orthorhombic PdYZn (Pnma), r2SCAN structure, axes b < a < c by LAK + Boltzmann transport with a constant mean free path (remark: the same calculation in r2SCAN missed its lab check; so anisotropic that a polycrystal's value can lie far from the mean) → ordinary low-field Hall coefficient R_H for B ∥ a at 295 K (negative for electrons) 2.10 ×10⁻¹⁰ m³/C, initial slope dρ_H/dB of the ordinary Hall resistivity for B ∥ b at 295 K (negative if electron-like) 1.80 ×10⁻¹⁰ m³/C, ordinary part of the weak-field Hall coefficient at 295 K for H//c (R_H < 0 if electron-like) 2.71 ×10⁻¹⁰ m³/C, low-field ordinary Hall constant at 295 K, averaged over field directions (positive if hole-like) 2.21 ×10⁻¹⁰ m³/C
orthorhombic Au2BaIn2 (Pnma), r2SCAN structure, axes b < a < c by r2SCAN + Boltzmann transport with a constant relaxation time (remark: this method missed its lab check on Hall coefficients for a constant mean free path; so anisotropic that a polycrystal's value can lie far from the mean) → ordinary low-field Hall coefficient R_H for B ∥ a at 295 K (negative for electrons) 3.46 ×10⁻¹⁰ m³/C, initial slope dρ_H/dB of the ordinary Hall resistivity for B ∥ b at 295 K (negative if electron-like) 8.77 ×10⁻¹⁰ m³/C, ordinary part of the weak-field Hall coefficient at 295 K for H//c (R_H < 0 if electron-like) 4.81 ×10⁻¹⁰ m³/C, low-field ordinary Hall constant at 295 K, averaged over field directions (positive if hole-like) 5.68 ×10⁻¹⁰ m³/C
Nb3Sb (Pm-3n), r2SCAN structure by PBEsol + Boltzmann transport with a constant relaxation time (remark: the same calculation in r2SCAN missed its lab check on Hall coefficients for a constant mean free path; the mean Hall coefficient's sign depends on the scattering that is assumed) → ordinary Hall coefficient for ω_cτ ≪ 1 at 295 K (R_H < 0 for electrons) -0.195 ×10⁻¹⁰ m³/C
orthorhombic Al2Au3Sr (Pnma), r2SCAN structure, axes b < c < a by HSE06 + Boltzmann transport with a constant mean free path (remark: the same calculation in r2SCAN missed its lab check; a component's sign depends on the scattering that is assumed) → ordinary low-field Hall coefficient R_H for B ∥ a at 295 K (negative for electrons) -0.399 ×10⁻¹⁰ m³/C, initial slope dρ_H/dB of the ordinary Hall resistivity for B ∥ b at 295 K (negative if electron-like) -4.25 ×10⁻¹⁰ m³/C, ordinary part of the weak-field Hall coefficient at 295 K for H//c (R_H < 0 if electron-like) -4.76 ×10⁻¹⁰ m³/C, low-field ordinary Hall constant at 295 K, averaged over field directions (positive if hole-like) -3.14 ×10⁻¹⁰ m³/C
B2 CdSc by RPBE + Boltzmann transport with electron-phonon scattering (remark: the same calculation in r2SCAN missed its lab check on Hall coefficients for a constant mean free path; may not be converged) → ordinary Hall coefficient for ω_cτ ≪ 1 at 295 K (R_H < 0 for electrons) 0.063 ×10⁻¹⁰ m³/C, phonon-limited Hall mobility μ_H at 295 K 0.33 cm2/V·s
MgCd (Pmma), r2SCAN structure, axes b < a < c by HSE06 + Boltzmann transport with a constant relaxation time (remark: the same calculation in r2SCAN missed its lab check on Hall coefficients for a constant mean free path) → ordinary low-field Hall coefficient R_H for B ∥ a at 295 K (negative for electrons) 0.419 ×10⁻¹⁰ m³/C, initial slope dρ_H/dB of the ordinary Hall resistivity for B ∥ b at 295 K (negative if electron-like) 0.554 ×10⁻¹⁰ m³/C, ordinary part of the weak-field Hall coefficient at 295 K for H//c (R_H < 0 if electron-like) 2.08 ×10⁻¹⁰ m³/C, low-field ordinary Hall constant at 295 K, averaged over field directions (positive if hole-like) 1.02 ×10⁻¹⁰ m³/C
tetragonal Rh2Si2Y (I4/mmm), r2SCAN structure by r2SCAN + Boltzmann transport with a constant mean free path (remark: this method missed its lab check) → ordinary low-field Hall coefficient R_H for B ∥ a at 295 K (negative for electrons) 4.46 ×10⁻¹⁰ m³/C, ordinary part of the weak-field Hall coefficient at 295 K for H//c (R_H < 0 if electron-like) 2.53 ×10⁻¹⁰ m³/C, low-field ordinary Hall constant at 295 K, averaged over field directions (positive if hole-like) 3.82 ×10⁻¹⁰ m³/C
Ba3Cd2Sb4 (C2/m), r2SCAN structure, axes b < c < a by r2SCAN + Boltzmann transport with a constant relaxation time (remark: this method missed its lab check on Hall coefficients for a constant mean free path; without dispersion, so weakly bound layers or chains may lie too far apart; its Fermi surface is small, so slight doping could change this greatly; so anisotropic that a polycrystal's value can lie far from the mean) → low-field ordinary Hall constant at 295 K, averaged over field directions (positive if hole-like) 87.8 ×10⁻¹⁰ m³/C